Computed values

1. InSnTe (R-3m): r2SCAN+rVV10 N(EF) including spin-orbit coupling 0.002 per eV per atom